Calculated properties

Q: What does DFT (PBEsol) give for Sc₂CoGa in #123?
A: The net magnetic moment is 0.1 μB per atom.

Q: What does DFT (r2SCAN) give for ScVB2O6 in R-3?
A: The net magnetic moment is 0.2 μB per atom.

Q: What does PBEsol+SOC give for IrCo2PtAl4 in R-3m?
A: The net magnetic moment is 0.2 μB per atom.

Task: estimate the DFT (r2SCAN) result for LaCoGe in #129 (remark: doubtful: it relaxed to a cell whose proportions differ from the given one's by over 8%).
Answer: net magnetic moment 0.5 μB per atom

Q: What does DFT (PBEsol) give for Ru2Ir9Co in P4/mmm (+0.5% biaxial strain in the (100) plane) (remark: doubtful)?
A: The net magnetic moment is 0.1 μB per atom.

Q: What does HSEsol give for MnNi₃Pt in #107 (remark: not the ground state)?
A: The net magnetic moment is 1.3 μB per atom.

Task: estimate the DFT (PBEsol) result for CoTaNbSb₃ in #24.
Answer: net magnetic moment 0.1 μB per atom

Task: estimate the DFT (LDA) result for In₃Y₄Fe₂ in #10.
Answer: net magnetic moment 0.3 μB per atom

Q: What does BEEF-vdW give for TbPtP in #216?
A: The net magnetic moment is 2.0 μB per atom.

Task: estimate the DFT (r2SCAN) result for Zr₃CrAl₂C₂ in #164 (on the lattice of Zr3NbAl2C2).
Answer: net magnetic moment 0.2 μB per atom

Task: estimate the GAM result for Mn3Co4Al in Cmmm (+2.25% biaxial strain in the (001) plane, other dimensions held).
Answer: net magnetic moment 1.8 μB per atom

Task: estimate the OFR2 result for CrVZrN₃ in #156 (+0.75% biaxial strain in the (0001) plane) (remark: doubtful).
Answer: net magnetic moment 0.2 μB per atom

Q: What does DFT (PBEsol) give for Ba₂FePbF₆ in #123 (on the lattice of Ba2FePbO6)?
A: The net magnetic moment is 0.3 μB per atom.

Task: estimate the HSE12 result for Hf3ZrFe8 in R3m.
Answer: net magnetic moment 1.3 μB per atom

Task: estimate the v2-sregTM result for NbFeAs in #189 (remark: not the ground state).
Answer: net magnetic moment 0.5 μB per atom

Q: What does DFT (r2SCAN) give for CeCu₂Sn₂ in #139?
A: The net magnetic moment is 0.2 μB per atom.

Task: estimate the DFT (PBEsol) result for BiNiO3 in R3m (on the lattice of BiFeO3).
Answer: net magnetic moment 0.1 μB per atom

Q: What does DFT (LDA) give for Ta4V5 in P-3m1 (on the lattice of Ta4Nb5)?
A: The net magnetic moment is 0.0 μB per atom.

Q: What does DFT (r2SCAN) give for Nb₂MnFeIr₂Al₂ in #115?
A: The net magnetic moment is 0.6 μB per atom.

Q: What does r²SCAN+SOC give for FeIr₂Zn in #123 (+2% biaxial strain in the (001) plane)?
A: The net magnetic moment is 0.0 μB per atom.

Q: What does DFT (r2SCAN) give for Ti₂CoVSi₂ in #160?
A: The net magnetic moment is 0.3 μB per atom.

Task: estimate the WC result for Pb4MnSe2Te3 in I4mm (+2.4% biaxial strain in the (001) plane, other dimensions held) (remark: not the ground state).
Answer: net magnetic moment 0.5 μB per atom

Task: estimate the MVS result for RuCoCuAl in #99 (+1.5% shear strain between [001] and [110]).
Answer: net magnetic moment 0.6 μB per atom

Q: What does DFT (LDA) give for Sc₂MnNi₃ in #65?
A: The net magnetic moment is 0.6 μB per atom.

Task: estimate the DFT (r2SCAN) result for InCdTiCl₆ in #149.
Answer: net magnetic moment 0.1 μB per atom

Task: estimate the DFT (r2SCAN) result for Sc4ZrTaCo6 in I4/mmm.
Answer: net magnetic moment 0.3 μB per atom

Q: What does MS-PBEl give for PbNi₂F₆ in #162?
A: The net magnetic moment is 0.4 μB per atom.

Q: What does DFT (LDA) give for MnTe₂ in #64 (-0.8% biaxial strain in the (001) plane)?
A: The net magnetic moment is 0.7 μB per atom.

Q: What does rev-vdW-DF2 give for VPt₂S₃Se₃ in #8?
A: The net magnetic moment is 0.1 μB per atom.

Q: What does MS1 give for Cd₃MnS₃Se in #38 (+1% biaxial strain in the (001) plane)?
A: The net magnetic moment is 0.6 μB per atom.

Q: What does WC give for L12 Ni₃In (+5.4% shear strain between [110] and [001])?
A: The net magnetic moment is 0.1 μB per atom.

Q: What does DFT (LDA) give for HfVSe₂Te₂ in #8?
A: The net magnetic moment is 0.2 μB per atom.